DFT results

With PET-OMat-S (machine-learned potential), we obtain for willemite-II Si3N4 a ΔE (vs. P31c phase) of 98.83 meV/atom.

Calculations on Sn3N4 in #220 with DFT (r2SCAN) (remark: doubtful: it includes the strain energy of another functional's geometry) yield a ΔE (vs. P31c phase) of 11.52 meV/atom.

Calculations on β-Ge3N4 in #176 with PET-OMat-S (machine-learned potential) yield a ΔE (vs. P31c phase) of 4.60 meV/atom.